DFT results

| Compound | Theory | Remark | Result | expt. |
|---|---|---|---|---|
| AgInO2(11-20) grown on HfS2(0001) | r2SCAN+rVV10 with HSE06 band edges | - | valence offset (film less substrate) 0.77 eV; conduction offset (film less substrate) 0.54 eV | - |
| MoSi2/diamond(111) contact | r2SCAN with HSE06 band edges | this method failed its lab check | electron barrier 4.28 eV; hole barrier 1.02 eV | - |
| a-Al2O3/crystalline NbW interface, with 4.5 O/nm² at the interface | DFT (r2SCAN) | a learned potential made the glass | work function of the parted electrode 4.854 eV; unrelaxed work of separation 1.697 J/m² | - |
| CoGa/GaN(0001) contact | r2SCAN with HSE06 band edges | this method failed its lab check | electron barrier 1.15 eV; hole barrier 2.01 eV | - |
| Nb5Se4(100)/cubic GeTe(110) junction | r2SCAN+rVV10 | - | shortest distance across 2.65 Å; interface dipole -0.22 eV | - |
| TaNi3/GaN(10-10) contact | DFT (r2SCAN) | - | interface energy 1.67 J/m² | - |
| Ru(0001)/ZnO(10−10) (wurtzite structure) | r2SCAN+rVV10 with HSE06 band edges | - | electron barrier 0.26 eV | Ru on ZnO: Schottky barrier for electrons = 0.92 eV ((0001) face, organic clean, air exposed; ideality factor 1.0, I-V) |
| NiSi/Si(110) contact, with segregated Be | DFT (r2SCAN) | - | interface energy 1.26 J/m² | - |
| CuZn(110) on Si-ended V3Si(111) (A15 structure) | r2SCAN+rVV10 | - | work of separation 3.29 J/m²; work of adhesion (at most twice the metal's surface energy) 3.23 J/m²; contact angle 0 degrees; spacing 1.47 Å | - |
| Ni2In3(0001)/rhombohedral Ga2O3(0001) junction | r2SCAN+rVV10 | this method failed a lab check: work of separation | work of separation 1.19 J/m² | - |
| AlxGa1−xN (x = 0.5625)/InxAl1−xN (x = 0.0625) heterostructure on a (0001) AlN substrate | HSE06+SOC | this method failed a lab check: barrier for holes | hole barrier from the first layer into the second 0.167 eV | - |
| YSe(100)/NiO(100) stack | r2SCAN+rVV10 with HSE06 band edges | this method failed a lab check: a barrier's change between two metals on one substrate | electron barrier 2.43 eV; hole barrier 2.19 eV | - |